PBE+D3(BJ) gives ordered W0.5Mo0.5S0.25Se1.75 [Pm, No. 6] ((001) plane strained biaxially by +1.5%) a directionally averaged hole effective mass (harmonic mean) of 0.784 m₀, an E_strained − E_unstrained of 5.862 meV per atom and an average in-plane stress (σxx + σyy)/2 (tensile > 0) of 3.326 GPa.
MACE-MPA-0 (machine-learned potential) predicts that Ba2YPaO6 [Fm-3m] has a lowest optical phonon frequency at Γ (imaginary shown as negative) of -141.0 cm⁻¹.
PBE+U predicts that VF2 [P42/mnm] (-0.5% biaxial strain in the (001) plane) has a directionally averaged hole effective mass (harmonic mean) of 3.052 m₀, a largest atomic spin magnetic moment of 2.789 μ_B, an E_strained − E_unstrained of 0.273 meV per atom and an average in-plane stress (σxx + σyy)/2 (tensile > 0) of -0.649 GPa.
WC gives TiNbMoSi6 [P2, No. 3] an average DOS within approximately ±0.2 eV of the Fermi level of 0.336 states/eV per atom.